Calculated properties

Task: estimate the r²SCAN result for tetragonal Sr2Cu4Ge3Sb in P-4m2.
Answer: shear modulus 36.0 GPa, Young's modulus 93.4 GPa, Poisson ratio 0.30, density 6.58 g/cm³, hydrostatic bulk modulus 76.4 GPa and universal anisotropy index 0.04